r2SCAN+SOC run on Cs2ZnSiTe4 (space group I-42m) finished: electron effective mass = 0.45 m0